Calculated properties

Task: estimate the DFT-HSE06 result for a vanadium interstitial in Ge (germanium) (at the measured lattice, charge +1, spin 2, about Td symmetry, nucleus: Ge with 4 Ge at 2.44 to 2.45 Å, 6.19 Å from the atom with the most spin, mean of 12 alike) (remark: a mean over unlike nuclei or directions; the isotropic part lacks core polarization).
Answer: isotropic ⁷³Ge hyperfine coupling a -0.88 MHz and axial ⁷³Ge hyperfine coupling b (A∥ = a + 2b) -0.03 MHz